amorphous ternary oxide containing gallium and zinc in a mole ratio of 5 to 1, O atom (bonded to 3 Ga; 2.93 Å from the defect) at an O vacancy (charge 0; the missing O was bonded to 3 Ga and 1 Zn; nearest metals Ga at 1.6 Å, Ga at 1.8 Å, Ga at 2.1 Å, Zn at 2.7 Å and Ga at 3.5 Å)
functional: HSE06 on r2SCAN geometries
remark: such values missed their lab check; a learned potential made the glass
quadrupole coupling C_Q of ¹⁷O: 5.94 MHz

β-Si3N4(0001) with NH2 and NH coverages of 6.0 and 6.0 nm⁻², band of the N-H stretch of hydrogen-bonded NH bonded to two Si (the lower in wavenumber of 2 such; one mode per cell) at the reacting site after the step N-H* + SiCl4 → N-SiCl3* + HCl, cell area 1.5 nm²
functional: rev-vdW-DF2
remark: such values missed their lab check in r2SCAN+rVV10; the product may have lower forms
harmonic wavenumber: 2862 cm-1

O dangling bond (backed by one Si) with added H near the interface of SiO2 on Si(111) (model 2), distance from interface 2 into the amorphous SiO2: 0.7 Å
functional: HSE06
remark: one site in one model
net spin moment (charge state 0): 0.00 μB

clean Al-adatom-reconstructed AlN(0001)-2×2, reaction AsH3(g) → AsH2* + H* (dissociative adsorption; AsH2 goes to the Al rest atom and H to the Al adatom) at an adatom and the nearest rest atom (bare Al and bare Al), 1.00 nm² supercell
functional: r2SCAN+rVV10
remark: not checked against measurements; one fragment hasn't reached its own site; other bonds change too
reaction energy (from the separated reactants to the product): -2.17 eV

near-interface oxygen vacancy in a-La2O3/a-HfO2, 5.7 Å from interface 1 in a-La2O3, coordinated by 4 La
functional: HSE06
remark: one site in one model
net spin moment (charge state +1): 1 μB
shortest distance across the vacancy, La-La (charge state +1): 3.72 Å
largest Hirshfeld spin of one atom, on La (charge state +1): 0.26 μB

α-cristobalite SiO2(101) with 4.9 single silanols per nm², band of the bend of NH bonded to N and Ru (mixed with the twist of NH2 bonded to N and Ru; the higher in wavenumber of 2 such; one mode per cell) at the reacting site after the step O-Ru(EtCp)* + N2H4 → O-Ru(NHNH2)* + EtCpH (earlier: Ru(EtCp)(dmpd) binds at O-H and loses dmpd as Hdmpd; dmpd = 2,4-dimethylpentadienyl), 1.6 nm² cell
functional: r2SCAN+rVV10
remark: the product may have lower forms
share of the named motion in the band: 63 %

pristine (010) facet of Pnma NiSi (smallest lattice constant b), surface Ni atom (bonded to 4 Si, and to Hf of the adsorbate; 0.1 Å below the adsorbate-free surface's top heavy atom) beside intact adsorbed Hf(NMe2)4, adsorbate coverage of 0.44 per nm²
functional: r2SCAN+rVV10
remark: the thin slab distorts; the surface is metastable, as it has a lower form; partly dissociated, with a bond stretched by over 18%
shortest bond length Ni-Si: 2.21 Å
longest bond length Ni-Si: 2.34 Å
bond length Ni-Hf (to the adsorbate): 2.99 Å

Al3Ru2 (I4/mmm, #139), vacancy-mediated migration of Li, substitutional on the Ru site, paired with V_Ru
functional: r2SCAN
magnetic moment of Li (at the transition state): 0 μB
relaxation volume (at the transition state): 6.9 Å³
shortest Li-Al distance (at the transition state): 2.61 Å
shortest Li-Ru distance (at the transition state): 2.96 Å

CF4 on an initially clean (110) surface of GaAs, associative (non-dissociative) adsorption at 0.74 nm⁻²
functional: rev-vdW-DF2//r2SCAN+rVV10
remark: the same calculation in r2SCAN+rVV10 missed its lab check
adsorption energy (negative if bound): -0.15 eV

hydroxylated monoclinic HfO2(-111), with 2.3 terminal OH and 2.3 bridging OH per nm², C atom (bonded to 2 H, and to O and Hf of the surface) of intact adsorbed CH2, coverage 0.76 per nm²
functional: PBEsol ΔSCF on r2SCAN+rVV10 geometries
remark: not checked against measurements; at best metastable, as a reacted form is lower; a bond of the surface opens
core-level C 1s binding-energy shift (relative to C bonded to 4 H in gaseous CH4): -1.49 eV

reaction Ti(N(CH3)2)3Cp(g) + 1/2 Si2H6(g) → TiSi(s) + 3 CH3NCH2(g) + 5/2 C2H4(g) + 1/2 H2(g)
functional: ωB97M(2) with measured sublimation enthalpies and rev-vdW-DF2's formation energy of the solid
remark: the same calculation in ωB97M-V missed its lab check
reaction enthalpy at 298 K: 3.54 eV

indium phosphide, complex formed by a Be-for-In substitution and a S-for-P substitution, charge 0, C3v symmetry, local vibrational mode: the 6th highest of 6, mostly of atoms other than the defect's Be, in a phonon gap
functional: r2SCAN
remark: its lab check passed, but had no case like this
isotope shift of the harmonic wavenumber (³⁴S in place of ³²S at an S 2.41 Å from the defect's Be): -4.2 cm-1

clean α-Al2O3(1-102) surface, surface Al atom (bonded to 5 O, and to Cl of the adsorbate; 0.1 Å below the adsorbate-free surface's top heavy atom) beside reacted HCl (split into Cl (on Al) and H (on O)), adsorbate coverage of 0.82 per nm²
functional: HSE06 ΔSCF on r2SCAN+rVV10 geometries
remark: its lab check passed, but had no case like this; other products may be lower
core-level Al 2p3/2 binding-energy shift (relative to the substrate's own line): 0.11 eV

uncovered (110) face of molybdenum, band of the bend of OH bonded to three Mo (the higher in wavenumber of 2 such; one mode per cell) at the reacting site after the step H2O → OH* + H* (H2O dissociates at a bond to H), cell area 1.1 nm²
functional: PBEsol
remark: not checked against measurements; the product may have lower forms
infrared intensity (per cell, field normal to the surface): 0.1 km/mol

reaction Ru(chd)(CO)3* → Ru(chd)(CO)2* + CO* on Ru(10-15), chd: 1,3-cyclohexadiene
functional: rev-vdW-DF2
remark: this method puts whole depositions too far uphill
reaction energy (each species adsorbed separately): -1.40 eV

the gas-phase insertion Ti(CH3)2Cp2 + SiF2 → Ti(SiF2CH3)(CH3)Cp2
functional: transition-state theory with Eckart tunneling on PBE0-D3(BJ)//ωB97X-D3(BJ)
remark: the same calculation in ωB97M-V missed its lab check on rates; may be far slower at low pressure
log10 of the rate constant in cm³ molecule⁻¹ s⁻¹ (100 °C, high-pressure limit): -14.8
log10 of the rate constant in cm³ molecule⁻¹ s⁻¹ (200 °C, high-pressure limit): -14.9
log10 of the rate constant in cm³ molecule⁻¹ s⁻¹ (300 °C, high-pressure limit): -15.0
log10 of the rate constant in cm³ molecule⁻¹ s⁻¹ (400 °C, high-pressure limit): -15.0